Simulation summary

Crystal, System, Theory, Remark, Result
"Si0.5Ge0.5(100)-(2×1), with one H on each dimer atom", "etch step (*Ge)2(*SiH)GeH + OH(g) → (*Ge)2(*SiH)Ge• + H2O(g) (OH• taking H), 1.22 nm² cell", RPBE//r2SCAN+rVV10, not checked against measurements; one random arrangement of the alloy, ΔE (separated reactants → separated products) -2.22 eV; reaction energy from separated reactants to adsorbed products -2.13 eV; desorption energy E_des of the volatile product -0.09 eV
the reaction cyclo[C(CH2CH3)CH2CH2CH2CH]* → cyclo[C(CH2CH3)CH2CH2CHCH]* + H* on Ni(111), -, RPBE//rev-vdW-DF2, not checked against measurements, energy of reaction with all species adsorbed separately -0.17 eV
the reaction Mo(CH2CHCH2)Cp(CO)2* → Mo(CH2CHCH2)Cp(CO)* + CO* on Mo(321), -, r2SCAN+rVV10//rev-vdW-DF2, this method puts whole depositions too far uphill, energy of reaction with all species adsorbed separately -0.90 eV
amorphous Si3N4 functionalized with fluorine at 4.3 atoms/nm² and NH at 4.3 groups/nm², "reaction Ru(tmm)(CO)3 → RuC7H6O3* (in which the surface's Si-N bond parts; Ru(tmm)(CO)3 = tricarbonyl(trimethylenemethane)ruthenium), 1.16 nm² cell", optB88-vdW//r2SCAN+rVV10, not checked against measurements; its edge-sharing tetrahedra may be unusually reactive; one patch of a glass that a learned potential made; the slab has a lower form, "reaction energy with the products still adsorbed, referenced to the separated reactants -0.19 eV"
the reaction SiBr3CH3* → SiBr3* + CH3* on Si-terminated NbSi2(10-12), -, r2SCAN+rVV10//rev-vdW-DF2, not checked against measurements, energy of reaction with all species adsorbed separately -0.78 eV
reaction N2* → 2 N* on Co/Si-terminated CoSi(100) precovered with 9.4 SiCl per nm², 1.17 nm² cell, rev-vdW-DF2, not checked against measurements, energy of reaction with all species adsorbed separately 1.34 eV
"amorphous SiO2 with 4.1 OH per nm², carrying the product of O-H* + Ru(EtCp)(dmpd) → O-Ru(EtCp)* + Hdmpd", "reaction Ru(EtCp)* + H2 → RuH* + EtCpH, 1.45 nm² cell", HSE06-D3(BJ)//r2SCAN+rVV10, not checked against measurements; a structure isn't fully relaxed; one patch of a glass that a learned potential made; the precursor's own reaction is doubtful; the reference surface isn't in its lowest form; the reference surface relaxed to a lower form; the slab has a lower form, ΔE_rxn (separated reactants → separated products) 3.65 eV; E_des of the gaseous product 3.64 eV
clean C54-TiSi2(001) surface, "reaction Ru(chd)(CO)3 → Ru(chd)(CO)2* + CO* (with further changes of bonds; Ru(chd)(CO)3 = tricarbonyl(1,3-cyclohexadiene)ruthenium), 1.57 nm² cell", rev-vdW-DF2//r2SCAN+rVV10, not checked against measurements; other bonds change too; the slab has a lower form, "reaction energy with the products still adsorbed, referenced to the separated reactants -3.19 eV"
the reaction Ta(NH3)I2* → Ta(NH2)I2* + H* on N-terminated ε-TaN(10-11), -, optB88-vdW//rev-vdW-DF2, this method puts whole depositions too far uphill, energy of reaction with all species adsorbed separately -1.15 eV
surface reaction B2* → 2 B* over the Si-terminated (111) plane of NiSi2, -, r2SCAN+rVV10//rev-vdW-DF2, not checked against measurements, energy of reaction with all species adsorbed separately 1.49 eV
W(110) (clean surface), "reaction HfCp2Me2 → Hf(C5H5)2Me* + Me* (HfCp2Me2 = bis(cyclopentadienyl)dimethylhafnium) at a full inhibitor layer of aniline (bound by aniline → C6H6N* + ½ H2; 2.0 per nm²), 1.48 nm² cell", optB88-vdW//r2SCAN+rVV10, not checked against measurements, "reaction energy with the products still adsorbed, referenced to the separated reactants 0.13 eV"
"hydroxylated monoclinic ZrO2(-111), with 4.5 bridging OH per nm²", "reaction O-H* + SiH2(NEt2)2 → O-SiH2(NEt2)* + HNEt2 (first ligand exchange), 1.33 nm² cell", HSE06-D3(BJ)//r2SCAN+rVV10, not checked against measurements; the by-product is still bonded, "reaction energy from separated reactants to adsorbed products, before desorption -1.90 eV; desorption energy of the gas-phase product 1.06 eV"
"fluorinated α-Al2O3(0001), θ(F) = 15.3 nm⁻²", "ligand transfer F* + BCl3 → Cl* + BFCl2, which hands Cl to a top Al atom (originally bonded to 3 O and 3 F; already with 2 Cl in place of as many F), 1.37 nm² cell", HSE06-D3(BJ)//r2SCAN+rVV10, not checked against measurements; a surface atom is also pulled from its site; the product has a lower form, ΔE_rxn (separated reactants → separated products) 1.25 eV; desorption energy of the volatile product 0.07 eV
clean Si(001)-(2×1) surface with rebonded SB step edges, "reaction C2H4(g) → C2H4* (addition to dangling bonds; one C atom bonds to each site) at two neighbouring rebonded atoms at a step's foot (bare Si and bare Si), 4.73 nm² cell", rev-vdW-DF2//r2SCAN+rVV10, "not checked against measurements; a structure isn't fully relaxed; its electronic state is in doubt; the steps were kept buckled, though a level form with spins is lower in some methods", reaction energy from separated reactants to product -2.27 eV
CH3CH2OH(ad) → CH3CH2O(ad) + H(ad) on Cp/Ru(0001) (Cp precoverage 1.9 × 10¹⁴ cm⁻²), 1.59 nm² cell, r2SCAN+rVV10//rev-vdW-DF2, not checked against measurements, energy of reaction with all species adsorbed separately -0.74 eV
vitreous Y2O3, "reaction Y-O + HF → Y-F + H-O of one molecule with one Y-O bond, at one 2.18 Å bond picked for a low product, with the attacked Y bonded to 6 O, and the leaving O to 3 Y at angles of 98° and 110° to the bond", r2SCAN on r2SCAN+rVV10 geometries, the same calculation in r2SCAN+rVV10 missed its lab check on reaction energies; a learned potential made the glass; other bonds change too; the search is unsure in glasses with a metal; the molecule falls apart with no barrier; the attacked bond doesn't fully break, ΔEr with respect to the isolated gas molecule and the empty glass host (exothermic if < 0) -2.34 eV
decomposition of adsorbed cyclic CH(SiI3)CHCHCHCH to adsorbed cyclopentadienyl and adsorbed SiI3 on the silicon-terminated (011) surface of PtSi (axes ordered b < a < c), -, rev-vdW-DF2, not checked against measurements; a pose with a barely broken bond is lower, energy of reaction with all species adsorbed separately -0.18 eV
decomposition of adsorbed SiClN(C(CH3)(NCH3))(CH3) to adsorbed SiN(C(CH3)(NCH3))(CH3) and an adsorbed chlorine atom on the silicon-terminated (011) surface of IrSi (indexed with b < a < c), -, rev-vdW-DF2, not checked against measurements, energy of reaction with all species adsorbed separately -0.02 eV
Cu(111) (clean surface), "reaction [C6H5S]* + Ru(EtCp)2 → EtCp* + [C6H5S]Ru(EtCp) (Ru(EtCp)2 = bis(ethylcyclopentadienyl)ruthenium) at a full inhibitor layer of benzenethiol (bound by PhSH → C6H5S* + ½ H2; 5.4 per nm²), 1.48 nm² cell", optB88-vdW//r2SCAN+rVV10, "not checked against measurements; a surface atom is drawn up, over an unknown barrier", ΔE_rxn (separated reactants → separated products) 3.37 eV
the reaction IrH(PF3)3* → IrH(PF3)2* + PF3* on Ir(111), -, rev-vdW-DF2, this method puts whole depositions too far uphill, energy of reaction with all species adsorbed separately -0.56 eV
"surface reaction Al(C2H5)F_ads → Al(C2H5)_ads + F_ads on IrAl(110), Al/Ir termination", -, rev-vdW-DF2, this method puts whole depositions too far uphill, energy of reaction with all species adsorbed separately 0.87 eV
reaction Ti(CH3CH(CH3)O)4(NH3)* → Ti(CH3CH(CH3)O)3(NH3)* + CH3CH(CH3)O* on N/Ti-terminated TiN(100), -, RPBE//rev-vdW-DF2, this method puts whole depositions too far uphill, energy of reaction with all species adsorbed separately 0.16 eV
"cyclo[CH(SiH)CHCHCHCH]* → cyclo[CH(Si)CHCHCHCH]* + H* on Si-terminated RhSi(011) (MnP type, b < a < c)", -, optB88-vdW//rev-vdW-DF2, not checked against measurements, energy of reaction with all species adsorbed separately 0.27 eV
"hydrogenated amorphous silicon carbonitride (a-SiCN:H, 39 at.% H, Si36N22C28H54 cell)", "reaction Si-N + HCl → Si-Cl + H-N of one molecule with one Si-N bond, mean over 3 typical bonds", rev-vdW-DF2 on r2SCAN+rVV10 geometries, the same calculation in r2SCAN+rVV10 missed its lab check on reaction energies; the glass is a bond-switching model; many such bonds gave no path, ΔEr with respect to the isolated gas molecule and the empty glass host (exothermic if < 0) -0.46 eV
bare amorphous InGaZnO4, "reaction Hf(NMe2)3* → Hf(NMe2)2* + NMe2* (further dissociation; following Hf(NMe2)4 → Hf(NMe2)3* + NMe2*; the grafted Hf is bonded to two O of the surface), 1.16 nm² cell", r2SCAN+rVV10, not checked against measurements; one patch of a glass that a learned potential made; the initial surface has a lower form, "reaction energy to the product, at the best site found -1.15 eV"
the reaction Al(CH3)3Br* → Al(CH3)2Br* + CH3* on Al-terminated Al3Ti(110), -, RPBE//rev-vdW-DF2, this method puts whole depositions too far uphill; an adsorbate has partly split, energy of reaction with all species adsorbed separately -0.17 eV
a-MoO3 surface (4.1 OH nm⁻²) representing the native oxide of molybdenum, "reaction [C6H6N]* + Hf(NMe2)4 → NMe2* + [C6H6N]Hf(NMe2)3 (Hf(NMe2)4 = tetrakis(dimethylamido)hafnium) at a full inhibitor layer of aniline (bound by aniline + OH* → C6H6N* + H2O; 2.7 per nm²), 1.46 nm² cell", optB88-vdW//r2SCAN+rVV10, not checked against measurements; a structure isn't fully relaxed; one patch of a glass that a learned potential made, "reaction energy with the products still adsorbed, referenced to the separated reactants -1.10 eV"
otherwise hydrogen-terminated 4H-SiC(000-1) surface with steps one bilayer high, "reaction BH3(g) → BH2* + H* (dissociative adsorption; BH2 goes to the C atom and H to the Si atom) at an atom of a step's edge and the lower terrace's nearest (bare Si and bare C), 2.62 nm² cell", HSE06-D3(BJ)//r2SCAN+rVV10, not checked against measurements, reaction energy from separated reactants to product -4.06 eV
non-crystalline TiO2 with 4.1 surface OH groups per square nanometer, "reaction O-H* + RuCp2 → O-Ru(C5H5)* + CpH (RuCp2 = bis(cyclopentadienyl)ruthenium), 1.46 nm² cell", rev-vdW-DF2//r2SCAN+rVV10, not checked against measurements; one patch of a glass that a learned potential made, "reaction energy with the products still adsorbed, referenced to the separated reactants 0.53 eV; ΔE_rxn (separated reactants → separated products) 0.99 eV; E_des of the gaseous product 0.46 eV"
the reaction Rh(MeCp)(chd)* + O* → Rh(MeCp)* + cyclo[CH(O)CHCH2CH2CHCH]* on Rh(211), "chd: 1,3-cyclohexadiene", RPBE//rev-vdW-DF2, this method puts whole depositions too far uphill, energy of reaction with all species adsorbed separately -0.97 eV
bare Co(0001), "reaction [C2H3O2]* + Ru(tmm)(CO)3 → [C2H3O2]Ru(tmm)(CO)2* + CO (Ru(tmm)(CO)3 = tricarbonyl(trimethylenemethane)ruthenium) at a full inhibitor layer of acetic acid (bound by AcOH → C2H3O2* + ½ H2; 6.8 per nm²), 1.47 nm² cell", r2SCAN+rVV10, not checked against measurements; the separated products may be too high, ΔE_rxn (separated reactants → separated products) 1.15 eV
otherwise H-covered Si(001) with a (2×1) reconstruction, "reaction Cl* + H* → HCl(g) (recombinative desorption) at neighbouring atoms of two dimers in one row (Si-Cl and Sn-H), 2.36 nm² cell", HSE06-D3(BJ)//r2SCAN+rVV10 with a CCSD(T) cluster correction, not checked against measurements, energy change of reaction up to the adsorbed products 2.27 eV